First-principles data

Compound & Space group & Case & Method & Remark & Result \\
\hline
EtNH2 adsorbed on hydroxylated monoclinic ZrO2(-111), with 4.5 bridging OH per nm² & - & undissociated, 0.75 molecules/nm² & r²SCAN+rVV10 & - & shortest N(adsorbate)-Zr(surface) bond length 2.43 Å; shortest H···O hydrogen-bond distance (adsorbate N-H donor) 2.11 Å; maximum change in C–N bond length upon adsorption 0.015 Å; maximum change in N–H bond length upon adsorption 0.010 Å \\
three-step thermal ALD of WSi$_{2}$ with WF$_{6}$, SiHCl$_{3}$ and H$_{2}$ pulses, in that order, on Si-terminated tetragonal WSi$_{2}$(112) & - & doses: 10 Pa for 2 s then 100 Pa for 10 s then 100 Pa for 10 s, with 5 s purges & a mean-field microkinetic model on rev-vdW-DF2 (worse than guessing on published processes) & this model missed its lab check; some by-products' volatility is assumed; saturation is unsure, as dense layers rebuild the surface; self-limited growth, off the film's composition & net growth per cycle (GPC) of Si at 400 °C 0.00 atoms/nm²; net growth per cycle (GPC) of W at 400 °C 0.20 atoms/nm² \\
gas-phase reaction Si(OCH3)3(CH2CH2CH3) + Si(OH)3(Si(OH)3) → Si(OCH3)2(Si(OH)3)(CH2CH2CH3) + Si(OH)3(OCH3) & - & second reactant: a molecular model of an oxygen vacancy, which is an Si-Si bond; surface modeled: silica & ωB97X-D3(BJ) & - & Si-Si distance (new bond in the first product) 2.33 Å; Si-Si Mayer bond order (new bond in the first product) 0.90; partial charge on the reaction-site silicon of the first product (Hirshfeld) 0.37 e; length of the newly formed Si–O bond in the second product 1.63 Å; MBO of the newly formed Si–O bond in product 2 1.20; Hirshfeld partial charge q(Si) in the second product 0.56 e \\
amorphous In-Ga oxide (In:Ga = 1:1) & - & In atom (with a share of the trapped electrons; neighbours O at 2.10, 2.16, 2.21 and 2.26 Å; nearest metal Ga at 2.53 Å; 4.94 Å from the defect) at interstitial H (charge -1; as a hydroxyl; nearest metals Ga at 2.6 Å, In at 2.6 Å, In at 2.6 Å, In at 2.7 Å and In at 3.2 Å) & HSE06 ΔSCF on r²SCAN geometries & not checked against measurements; a learned potential made the glass; it may ionize in a larger cell; metals trap two of the electrons, and in HSE06 such forms are almost never as stable as charge +1; without the cell's charged background, about 0.2 eV higher per unit of positive charge & ΔBE(In 3d) relative to the In mean in the defect-free film -0.72 eV \\
Mo(110) surface with a 1/2 ML (2×1) oxygen overlayer in threefold sites & - & I atom (bonded to Hf, and to 2 Mo of the surface) of intact adsorbed HfI4, 0.89 nm⁻² coverage & r²SCAN ΔSCF on r²SCAN+rVV10 geometries & its lab check passed, but had no case like this & BE(I 3d5/2) relative to the Fermi edge with single-line experimental calibration 619.53 eV \\
Ta-doped rutile TiO$_{2}$ (4 Ta on Ti sites and 1 Ti vacancy per 16 formula units) & - & most favorable arrangement found, C2 symmetry, no external stress & GGA-PBEsol & not checked against measurements; the rutile cell can't hold a distortion that may lower it & lowest Γ-point optical phonon frequency (47-atom cell, no LO-TO splitting) 56 cm^-1; maximum optical phonon frequency at Γ (47-atom cell, LO–TO splitting neglected) 890 cm^-1 \\
clean Ru(0001) surface & - & C atom (in CH3AlCl; bonded to 3 H and Al) of reacted AlMeCl2 (split into CH3AlCl (on Ru) and Cl (on Ru)), 0.99 nm⁻² coverage & PBEsol ΔSCF on r²SCAN+rVV10 geometries & its lab check passed, but had no case like this; other products may be lower & BE(C 1s) relative to the Fermi edge with single-line experimental calibration 283.04 eV \\
substitutional Ag on Si sites at the (011) twin boundary in C54 TiSi$_{2}$ & - & solute coverage 0.88 nm⁻², axes a < b < c & r²SCAN & not checked against measurements & segregation energy from the same sort of site in bulk TiSi$_{2}$ (negative if bound) at the most stable site -0.37 eV \\
La impurity replacing Hf at the 180° DW on (010) in the polar o-phase (Pca2_1) of HfO$_{2}$ & - & with the tetragonal pattern kept and the polar layers in register, at -1% biaxial strain across the polar axis, charge -1, defect at (0, 0, 0) of the non-polar parent's cell, one defect per 53 Å² of wall & LDA on r²SCAN+rVV10 geometries & not checked against measurements; uncorrected for its images' field, which can attract the wall & absolute difference in defect energy between the two domains 0.001 eV \\
gallium zinc oxide (amorphous, 1 Ga per 5 Zn) & - & O atom (bonded to 4 Zn; 3.26 Å from the defect) at an O vacancy (charge +2; the missing O was bonded to 1 Ga and 3 Zn; nearest metals Zn at 2.3 Å, Zn at 2.4 Å, Ga at 2.7 Å, Zn at 2.7 Å and Zn at 3.2 Å) & r²SCAN & not checked against measurements; a learned potential made the glass; without the cell's charged background, about 0.2 eV higher per unit of positive charge; with the core hole its sign may differ & initial-state O 1s binding energy relative to the average for oxygen in the defect-free film 0.24 eV; initial-state ΔBE(O 1s) vs. the same atom without the defect 0.37 eV \\
gaseous CHF2CHF & - & name: 1,2,2-trifluoroethyl radical & ωB97M-V//ωB97X-D3(BJ) & - & C 2p component of the MO emptied upon vertical ionization 72 %; F 2p component of the MO emptied upon vertical ionization 21 %; hole-orbital weight outside the occupied free-atom shells (vertical ionization) 4 %; root-mean-square orbital radius r$_{rms}$ of the electron removed by vertical ionization 1.3 Å \\
bare hexagonal La2O3(0001) & - & C atom (in C6H18HfN3; bonded to 3 H and N; one of 6 alike) of the adsorbed product of the step Hf(NMe2)4 → Hf(NMe2)3* + NMe2*, coverage 0.83 per nm² & r²SCAN ΔSCF on r²SCAN+rVV10 geometries & not checked against measurements; the product may have lower forms & initial-state contribution to ΔCEBE(C 1s) w.r.t. C bonded to 3 H and N in an isolated Hf(NMe2)4 molecule -0.50 eV \\
O-vacancy center near the interface of a nitrided SiO$_{2}$ gate dielectric on polar-oriented 4H-SiC & - & d = 2.3 Å into a-SiO$_{2}$ from interface #2, 4H-SiC(000$\bar{1}$) (C face)/SiO$_{2}$ (nitrided), site CN = 2 (to Si) & HSE & one site in one model & total spin magnetic moment (q = +1) 1 Bohr magnetons; closest Si–Si distance across the vacancy at charge +1 4.04 Å; highest Hirshfeld atomic spin density, on Si, q = +1 0.62 Bohr magnetons \\
a-InGaZnO$_{4}$ obtained at a quenching rate of 3 K ps⁻¹ & - & O atom (bonded to 1 In and 2 Ga; 3.59 Å from the defect) at interstitial H (charge -1; as a hydroxyl; nearest metals Zn at 2.3 Å, Ga at 2.3 Å, In at 2.5 Å, Ga at 2.8 Å and In at 2.8 Å) & r²SCAN & not checked against measurements; a learned potential made the glass; it may ionize in a larger cell; metals trap two of the electrons, and in HSE06 such forms are almost never as stable as charge +1; without the cell's charged background, about 0.2 eV higher per unit of positive charge; with the core hole its sign may differ & initial-state O 1s binding energy relative to the average for oxygen in the defect-free film 0.16 eV; initial-state ΔBE(O 1s) vs. the same atom without the defect 0.03 eV \\
monoclinic HfO$_{2}$ (P21/c) with uncompensated O vacancies on 1.56% of O sites & - & Hf$_{32}$O$_{63}$ supercell in its lowest-energy orientation, clamped to the 0% biaxially strained (111) plane of the polar phase & r²SCAN+rVV10 & the monoclinic phase is strongly distorted & crystal volume per cation-sublattice site 34.87 Å³; average in-plane normal stress, (σ$_{1}$ + σ$_{2}$)/2, tension positive 2.8 GPa \\
clean (110) surface of NiAl & - & surface Al atom (bonded to 6 Ni and Al, and to 2 F of the adsorbate; 0.3 Å above the adsorbate-free surface's top heavy atom) beside reacted SF4 (split into S (on Al and Ni), 2 × F (on Al and Ni) and 2 × F (on Al)), 1.08 nm⁻² coverage & PBEsol ΔSCF on r²SCAN+rVV10 geometries & its lab check passed, but had no case like this; other products may be lower & Al 2p3/2 binding energy shift relative to the substrate peak 0.89 eV \\
NH$_{2}$ on clean Ta(110) & - & undissociated, 0.81 molecules/nm² & RPA@PBEsol//r²SCAN+rVV10 & not checked against measurements & ΔE$_{ads}$ (negative means binding) -3.75 eV \\
GaP & - & Ga-site vacancy (VGa), charge -2, spin 1/2, about C3v symmetry, nucleus: Ga with 4 P at 2.33 to 2.40 Å, 5.8 Å from the atom with the most spin, mean of 3 alike & HSE & the isotropic part lacks core polarization & smallest-magnitude principal value of the ⁶⁹Ga hyperfine tensor 26.6 MHz; middle principal value of A(⁶⁹Ga) by magnitude 27.0 MHz; gallium-69 hyperfine parameter along the principal axis of strongest coupling 37.6 MHz \\
single Ru adatom on the Cu_0.75Zn_0.25 top layer of Cu(100) & - & - & transition-state theory on r²SCAN+rVV10 & not checked against measurements; the added element's arrangement is assumed; the prefactor is assumed, and may be tenfold off & Γ$_{ex}$ per path for adatom exchange with a surface atom at 25 °C 0.90 s⁻¹; Γ$_{ex}$ per path for adatom exchange with a surface atom at 100 °C 310 s⁻¹; Γ$_{ex}$ per path for adatom exchange with a surface atom at 250 °C 240000 s⁻¹; Γ$_{ex}$ per path for adatom exchange with a surface atom at 400 °C 9.8e+06 s⁻¹ \\
amorphous Ta$_{2}$O$_{5}$ surface with an OH density of 4.7 nm⁻² & - & reaction O-H* + Ta(NMe2)5 → O-Ta(NMe2)4* + HNMe2 (first ligand exchange), slab model with a 1.27 nm² lateral cell & rev-vdW-DF2//r²SCAN+rVV10 & not checked against measurements; one patch of a glass that a learned potential made & precursor-state adsorption energy before reaction (negative = bound) -1.09 eV; overall reaction energy, from separated reactants to separated products -1.56 eV; overall reaction energy at the best site found, separated reactants to separated products -1.67 eV; reaction energy ΔE, separated reactants → adsorbed products (before desorption) -2.43 eV; energy cost of desorbing the gaseous product from the surface 0.86 eV \\
CH2NH adsorbed on Pt(111) & - & - & rev-vdW-DF2 & this method missed its lab check & binding energy to the surface (negative if bound) -1.57 eV; reaction energy to form it from the gases CH$_{4}$, NH$_{3}$ and H$_{2}$ 0.84 eV \\
the aqueous oxidation of the Ge-Si bond of GeH2(SiH3)-SiH3 (a cluster model of SiGe) by H2O2 with HF & - & 3 further explicit waters, etchant at 1 mol/L, its parts already together, one-step oxidation & LC-ωPBE-D3(BJ)/SMD//B3LYP-D4 & this method missed its lab check & complexation free energy at 25 °C (reactant complex minus separated reactants) 29.8 kJ mol⁻¹; Gibbs energy of the transition state relative to the separated reactants (Ge-O forms, Si-O forms, Ge-Si breaks, O-O breaks and 4 H transfers, 25 °C) 134.4 kJ/mol; Gibbs free energy of the product complex relative to the separated reactants at 25 °C -398.6 kJ mol⁻¹ \\
Zr3Al & Pm-3m & Al on Zr's site & r²SCAN + defect scattering theory & not checked against measurements & dρ_0/dc (c → 0) 32.2 μΩ cm per at.% \\
reaction Ir(acac)3(g) + 24 N2O(g) → Ir(s) + 15 CO2(g) + 21/2 H2(g) + 24 N2(g) & - & acac: acetylacetonate & r²SCAN+rVV10//rev-vdW-DF2 & this method missed its lab check, putting depositions too far uphill & electronic reaction energy ΔE$_{r}$ -53.99 eV; reaction free energy ΔG(T = 200 °C, p$_{i}$ = 1 bar for each gas) -73.34 eV; reaction free energy ΔG(T = 300 °C, p$_{i}$ = 1 bar for each gas) -76.71 eV; reaction free energy ΔG(T = 400 °C, p$_{i}$ = 1 bar for each gas) -80.14 eV \\